First-principles data

AgMoNi2 (P4/mmm), keeping the MoNi2Zn lattice | DFT-r2SCAN | electronic density of states near the Fermi level (within about 0.2 eV) 0.600 states/eV per atom | average Fermi velocity 4.832 10⁵ m/s
Ag3BrI2 (Imm2) | PET-OMAD-S (machine-learned potential) | G_VRH 4.26 GPa | polycrystalline Young's modulus (Hill) 12.23 GPa | isotropic Poisson ratio (VRH) 0.437 | longitudinal wave speed c_L in a polycrystal 2.589 km s⁻¹ | transverse sound velocity v_t of the polycrystalline aggregate 0.867 km s⁻¹ | θ_D^el 92.37 K